Calculated properties

Crystal & Symmetry & Functional & 400–700 nm absorption cross section per volume of a sphere in water in the small-particle limit [μm²/μm³] & 700–1350 nm absorption cross section per volume of a sphere in water in the small-particle limit [μm²/μm³] \\
\hline
V₅Mo₃ intermetallic & P4/mmm, tetragonal & r²SCAN & 11 & 4.0 \\
Ni₅Si₂ (nickel silicide) & Cccm, orthorhombic & r²SCAN & 20 & 5.2 \\
Ta₂MoTe₆ (tantalum molybdenum telluride) & C2/m, monoclinic & r2SCAN+rVV10 & 8.9 & 5.3 \\
Ca3NiAl3Sn2 & P-62m & r²SCAN & 17 & 4.8 \\